Q: What does r²SCAN + transition-state theory with a kT/h prefactor give for a Ge3≡Ge• dangling bond near the GeO2/Ge(001) interface (1.5 Å into the Ge from interface 2, total charge 0, reaction: Ge-H → bare Ge + H in a nearby bond) (remark: one path at one site in one model; not checked against measurements)?
A: The log10 of the zero-point-corrected forward rate per second (at 125 °C) is -11.0, the log10 of the zero-point-corrected forward rate per second (at 400 °C) is -1.0, the log10 of the zero-point-corrected reverse rate per second (at 125 °C) is 5.3 and the log10 of the zero-point-corrected reverse rate per second (at 400 °C) is 8.6.

Q: What does TASK give for an N vacancy near the interface of Si3N4 on the polar faces of Al0.25Ga0.75N (4.0 Å into the amorphous Si3N4 from interface 2, the N face, (000-1), of Al0.25Ga0.75N against Si3N4, at a site bonded to 3 Si) (remark: one site in one model; a metastable level in HSE06; the same calculation in HSE06 missed its lab check)?
A: The transition level above valence band of Al0.25Ga0.75N (+2/+1) is 1.01 eV and the transition level above valence band of Al0.25Ga0.75N (+1/0) is 3.66 eV.